1. Ba4Te3O in Pm-3m: evGW@r2SCAN calculated energy gap 1.71 eV